First-principles data

When a (10-11)-oriented rhombohedral Al2Nb2Ti3 surface (R-3m) (film thickness 7.6 Å) is calculated with r²SCAN, the surface energy γ is 2.34 J/m².

We ran optB88-vdW on a (100)-oriented tetragonal HfSc2P2 surface (P4/mbm) (film thickness 13.8 Å) (remark: doubtful: it includes the strain energy of another functional's geometry) and found that its surface energy γ is 2.06 J/m².

When the (010) surface plane of orthorhombic bismuth selenide iodide (BiSeI) (Pnma) (film thickness 4.2 Å) is calculated with GGA-PBEsol, the surface energy γ is 0.24 J/m².

We ran PET-OMat-S (machine-learned potential) on a (001)-oriented orthorhombic MoTi2C3 surface (Pnma) (film thickness 4.6 Å) and found that its surface energy γ is 3.19 J/m².